DFT results

With r²SCAN+rVV10, we obtain for a (010)-oriented Ge1 Na3 Te3 surface [P2₁/c] (Na-terminated, with Te and Na beneath) an out-of-plane displacement of outer sodium atoms (positive away from the slab centre) of -0.41 Å. With r²SCAN+rVV10, we obtain for Sb2 Te3 [C2/m] a computed minimum vertical band gap in the presence of SOC of 0.30 eV. With r²SCAN, we obtain for a hole trapped by its own lattice distortion in Ba1 O9 Ti4 [Pmmn] a polaron binding energy of 0.71 eV, an energy level above the valence band maximum of 1.78 eV, a strain energy of the distorted lattice of 1.07 eV and a hopping activation energy E_a of 0.18 eV. Calculations on a N-on-Se substitution (N_Se) in As1 Hg1 In1 Se1 [R3m] with r²SCAN+rVV10 with HSE06 band edges yield an E(0/-) - E_VBM of 0.02 eV and an E_CBM - E(0/-) of 0.18 eV. With r²SCAN with HSE06 band edges, we obtain for La on Sr's site in SrZnSn(PO4)2 [P-1] an E(+/0) - E_VBM of 2.81 eV and an E_CBM - E(+/0) of 1.71 eV. With r²SCAN, we obtain for a (100)-oriented Ag2 In5 Mg4 surface [P2/m] (terminated by half a plane of In, with In and Mg beneath) a surface energy σ of 0.59 J/m^2. With HSE06, we obtain for Yb on Mg's site in akimotoite (MgSiO3) [R-3] (remark: further charges may be stable) an E(+/0) - E_VBM of 5.04 eV and an E_CBM - E(+/0) of 3.10 eV. Calculations on Au1 F6 Ti1 [C2/m] with r²SCAN+U+rVV10 yield an energy cost of exfoliation per unit area (ΔE_exf) of 20.2 meV/Å², an exfoliation energy of 74 meV atom⁻¹ and an exfoliation energy of the unrelaxed monolayer of 27.1 meV/Å². Calculations on a disordered solid solution of Lu₂Ru₀.₅Sn₁.₅O₇ [Fd3̄m] with r²SCAN yield an average Ru–O nearest-neighbor distance of 2.00 Å and an average Sn–O nearest-neighbor distance of 2.04 Å. With HSE06, we obtain for a disordered solid solution of ZnSiP₀.₅As₁.₅ [I4̄2d] a computed band gap with SOC of 1.71 eV and a computed E_g bowing factor of 0.34 eV. With r²SCAN+rVV10, we obtain for the (010) surface of Sn2OF2 [C2/m] (ending in Sn over 2 F) a surface energy σ of 0.26 J/m^2. With r²SCAN+rVV10 with HSE06 band edges, we obtain for an Al-on-Si substitution (Al_Si) in Cu2 Hg1 Se1 Si1 Te3 [Cm] (at the allowed chemical potentials that minimize its formation energy) a defect formation energy at the valence band maximum (q = 0) of 0.71 eV and a defect formation energy at the valence band maximum (q = -1) of 0.73 eV. Calculations on a Ga–Si defect pair (Ga_Hf–Si_Hf) in Hf1 O4 Zr1 [Pc] (ordered alloy) with HSE06 (remark: the host may rearrange around Ga_Hf–Si_Hf(+2); the host may rearrange around Ga_Hf(+1)) yield a pair binding energy (Fermi level at the host's own trapped hole's level, positive = bound) of 0.42 eV. With r²SCAN, we obtain for the (210) surface of K2InCl5·H2O [Pnma] (ending in H over KClO, from the bulk band edges) a VBM depth below vacuum of 7.03 eV. Calculations on a Cr-on-Y substitution (Cr_Y) in gamma-Y₂Si₂O₇ [P2₁/c] (at the allowed chemical potentials that minimize its formation energy) with r²SCAN with HSE06 band edges yield an E_form (E_F at midgap) of 1.00 eV. Calculations on a (0001)-oriented swedenborgite NaBe₄SbO₇ surface (Sb-terminated, with 4 O beneath, from the bulk band edges) with HSE06 yield a conduction band minimum below the vacuum level of 1.08 eV.